Compound; Symmetry; System; Functional; Remark; Result
Ru; P63/mmc; Cl-N pair (Cl off-centre on a vacant Ru site and interstitial N), 96-site supercell, 3.52 Å apart, sharing no host neighbours, Cl beside 3 Ru, N beside 6 Ru; PBEsol on rescaled r2SCAN geometries; "not checked against measurements; may include binding to the vacancy beside Cl; the interaction reaches far, so further shells and periodic images may matter"; E_bind (> 0 attractive, < 0 repulsive) 0.293 eV
one Zr atom on free-standing monolayer h-BN with a 21.8° tilt boundary of pentagons and heptagons, with N-N bonds; -; -; RPBE on r2SCAN+rVV10 geometries; the same calculation in r2SCAN+rVV10 missed its lab check; "Eb at the lowest-energy site, relative to the free atom (positive = bound) 4.35 eV; energy change from an adatom on the pristine sheet to the most stable site -3.89 eV"
cubic copper; Fm-3m; W_Cu–W_Cu defect pair, 108-site cell, d_pair = 4.42 Å, site-to-site distance 4.37 Å, 2 host neighbors in common; PBEsol on rescaled r2SCAN geometries; "the same calculation in r2SCAN missed its lab check on indium's pairs in Cu and Ag; the interaction reaches far, so further shells and periodic images may matter"; E_bind (> 0 attractive, < 0 repulsive) 0.201 eV
Ta single atom on defective free-standing 1H-MoSe2 monolayer with a four-atom vacancy (1 Mo + 3 neighbouring Se) cut from the upper side; -; -; rev-vdW-DF2 on r2SCAN+rVV10 geometries; the same calculation in r2SCAN+rVV10 missed its lab check; "Eb at the lowest-energy site, relative to the free atom (positive = bound) 9.23 eV; transition-state energy relative to the isolated atom, for passage through the sheet -8.02 eV; energy change from an adatom on the pristine sheet to the most stable site -6.90 eV; ΔETS for passing through the sheet (ref. adatom on pristine sheet) -5.68 eV"
one Na atom on free-standing pristine monolayer 1H-WSe2, at 2% biaxial tension; -; -; HSE06+rVV10 on r2SCAN+rVV10 geometries; the same calculation in r2SCAN+rVV10 missed its lab check; "Eb at the lowest-energy site, relative to the free atom (positive = bound) 1.05 eV; transition-state energy relative to the isolated atom, for passage through the sheet 3.87 eV"
cubic nickel monoaluminide; Pm-3m; Cu on one Ni site paired with O displaced from the center of a second, vacant Ni site, CsCl-type, supercell with 108 lattice sites, 3.12 Å apart after relaxation, sites 2.86 Å apart in the perfect lattice, 2 host neighbours in common, O next to 4 Al and 1 Ni atoms; r2SCAN; "not checked against measurements; may include binding to the vacancy beside O"; E_bind (> 0 attractive, < 0 repulsive) -0.077 eV
Al; Fm-3m; Si-H pair (Si on Al's site and interstitial H), 108-site supercell, 3.29 Å apart, sharing 3 host neighbours, H beside 6 Al; PBEsol on rescaled r2SCAN geometries; not checked against measurements; E_bind (> 0 attractive, < 0 repulsive) -0.064 eV
one Re atom on a free-standing 1H-MoSe2 monolayer with a top-bottom Se vacancy pair at the closest possible separation; -; -; HSE06+rVV10 on r2SCAN+rVV10 geometries; the same calculation in r2SCAN+rVV10 missed its lab check; "Eb at the lowest-energy site, relative to the free atom (positive = bound) 4.96 eV; transition-state energy relative to the isolated atom, for passage through the sheet -3.67 eV; energy change from an adatom on the pristine sheet to the most stable site -3.95 eV; ΔETS for passing through the sheet (ref. adatom on pristine sheet) -2.66 eV"
lone cadmium adatom on suspended monolayer 1H-MoTe2 with a molybdenum monovacancy; -; -; r2SCAN+rVV10; this method missed its lab check; "Eb at the lowest-energy site, relative to the free atom (positive = bound) 1.80 eV; transition-state energy relative to the isolated atom, for passage through the sheet -0.18 eV; energy relative to bulk Cd at its deepest site -0.47 eV; energy of the penetration transition state referenced to bulk Cd 1.15 eV; energy change from an adatom on the pristine sheet to the most stable site -1.55 eV; ΔETS for passing through the sheet (ref. adatom on pristine sheet) 0.07 eV"
tetragonal copper dialuminide; I4/mcm; pair of substitutional tungsten (replacing aluminum) and interstitial oxygen atoms, θ phase, supercell of 96 sites, pair separation 2.22 Å, no common host neighbour, O coordinated by 3 Al; RPBE on rescaled r2SCAN geometries; "not checked against measurements; the interaction reaches far, so further shells and periodic images may matter"; E_bind (> 0 attractive, < 0 repulsive) -0.673 eV
Rh; Fm-3m; F-O pair (F off-centre on a vacant Rh site and interstitial O), 108-site supercell, 3.93 Å apart, sharing 1 host neighbour, F beside 1 Rh, O beside 4 Rh; r2SCAN; "not checked against measurements; may include binding to the vacancy beside F; the interaction reaches far, so further shells and periodic images may matter"; E_bind (> 0 attractive, < 0 repulsive) 0.404 eV
cubic ruthenium aluminide; Pm-3m; C_i-O_i defect pair, CsCl prototype, 108-site cell, d = 4.21 Å, non-overlapping host neighbour shells, C neighbours: 2 Al + 4 Ru, O neighbours: 2 Al + 2 Ru; r2SCAN; not checked against measurements; E_bind (> 0 attractive, < 0 repulsive) -0.011 eV
Mo; Im-3m; H-H pair (interstitial H), 108-site supercell, 1.62 Å apart, sharing 3 host neighbours, each H beside 4 Mo; RPBE on rescaled r2SCAN geometries; not checked against measurements; E_bind (> 0 attractive, < 0 repulsive) -0.385 eV
single Cs atom on suspended 1H-MoS2 monolayer with three S-column vacancies surrounding a single ring; -; -; HSE06+rVV10 on r2SCAN+rVV10 geometries; the same calculation in r2SCAN+rVV10 missed its lab check; "Eb at the lowest-energy site, relative to the free atom (positive = bound) 3.54 eV; transition-state energy relative to the isolated atom, for passage through the sheet 1.66 eV; energy change from an adatom on the pristine sheet to the most stable site -1.36 eV; ΔETS for passing through the sheet (ref. adatom on pristine sheet) 3.84 eV"
one In atom adsorbed on 2% biaxially tensile-strained free-standing pristine monolayer 1H-WSe2; -; -; rev-vdW-DF2 on r2SCAN+rVV10 geometries; the same calculation in r2SCAN+rVV10 missed its lab check; "Eb at the lowest-energy site, relative to the free atom (positive = bound) 0.95 eV; transition-state energy relative to the isolated atom, for passage through the sheet 3.65 eV"
Cd adatom on a free-standing 1H-WS2 monolayer with two neighbouring V_S2 column vacancies, top and bottom S missing in each; -; -; RPBE on r2SCAN+rVV10 geometries; the same calculation in r2SCAN+rVV10 missed its lab check; "Eb at the lowest-energy site, relative to the free atom (positive = bound) -0.51 eV; transition-state energy relative to the isolated atom, for passage through the sheet 3.99 eV; energy change from an adatom on the pristine sheet to the most stable site 0.36 eV; ΔETS for passing through the sheet (ref. adatom on pristine sheet) 3.84 eV"